At the HISS level, a 2D form of monoclinic VHf4S8Se2 (space group Cm) (2 layers thick) shows a calculated band gap of 1.27 eV.

At the DFT (PBEsol) level, Ru substituting for Fe in Fe3Ge (space group Pm-3m) (1 in 24) (remark: doubtful) shows a net spin moment of the cell of 49.4 μB.

According to HSE06 hybrid DFT, an aluminum-on-zinc substitution in B2 ZnYb (space group Pm-3m) (1 out of 16) has a substitution energy of -0.06 eV.

According to DFT (PBEsol), a bismuth-on-tin substitution in tetragonal SnRh2Cr (space group I4/mmm) (1 out of 8) has a lattice constant a of 4.035 Å, a lattice constant c of 7.285 Å, a mean distance from the doped site to its 12 nearest neighbours of 2.796 Å and a change in volume per atom of 0.771 %.

According to SevenNet-l3i5 (machine-learned potential), orthorhombic Pt2NiCo21 (space group Immm) has a shear modulus (Hill average) of 79.48 GPa, a Young's modulus (Hill average) of 205.8 GPa, a highest zone-centre vibration of the computed cell of 276.7 cm⁻¹, an energy of mixing from Co7Pt and Co7Ni in the Fm-3m structure of -3.444 meV/atom, a Poisson's ratio (Hill average) of 0.295 and a longitudinal speed of sound in a polycrystal of 5.153 km/s.

According to HSE06 hybrid DFT, monoclinic Zn2BaCs2S4 (space group C2/m) has a lattice constant a of 16.59 Å, a lattice constant b of 4.212 Å, a lattice constant c of 8.538 Å, a density of 4.004 g/cm³, a mean distance to the nearest neighbour of 2.674 Å and a β of the conventional cell of 112.9 °.

According to r2SCAN+D4, the (11-20) surface plane of hexagonal ZnSrOTe (space group P63mc) (10.4 Å slab) has an electron affinity of 1.96 eV.

At the DFT (PBEsol) level, a substitutional germanium dopant in bcc Au (1 out of 32) shows a density of states within about 0.4 eV of the Fermi level of 0.285 states/eV per atom.

According to N12-SX, P substituting for As (5-fold site) in LaAs5 (space group P21/m) (1 in 30) has a calculated widest gap near the Fermi level of 0.232 eV and a calculated gap between filled and empty levels of 0.232 eV.

At the PET-OMat-S (machine-learned potential) level, the (10-11) surface plane of rhombohedral Ga2Ir2Ta2Zr (space group R-3m) (11.1 Å slab) shows a surface energy of 1.94 J/m2.

According to EAM (force field), tetragonal Al2Ni2Co (space group I4/mmm) (remark: doubtful: it relaxed to a cell whose proportions differ from the given one's by over 8%) has a shear modulus (Hill average) of 89.05 GPa, a Young's modulus (Hill average) of 236.5 GPa, an elastic constant C11 of 269.8 GPa, an elastic constant C12 of 217.8 GPa, an elastic constant C13 of 179.4 GPa and an elastic constant C33 of 377.8 GPa.

At the PET-OMat-S (machine-learned potential) level, a strontium-on-barium substitution in tetragonal GaAgMg2Ba (space group I4mm) (1 out of 5) (remark: doubtful: it relaxed to a cell whose proportions differ from the given one's by over 8%) shows a substitution energy of -0.06 eV.

According to PBEsol+D3(BJ), monoclinic AlGaSbP (space group Pm) (remark: doubtful: it includes the strain energy of another functional's geometry) has a formation energy of -0.18 eV/atom.

At the rVV10 level, monoclinic MgLiCl2Br (space group P21/m) shows a bulk modulus of 22 GPa.

At the r2SCAN meta-GGA level, the (11-20) surface of BaSrPtGe (space group R3m) (4.4 Å film) shows a surface energy of 0.59 J/m2.

According to DFT (PBEsol), the (110) surface plane of tetragonal AlInSc2N4 (space group P4/mmm) (4.4 Å slab) has a calculated smallest direct gap of 0.521 eV.